DFT results

formula  space group  case  theory  HSE06 starting-point band gap for G0W0 [eV]
WSi2O6  C2/c  start: HSE06  DFT (HSE06)  1.96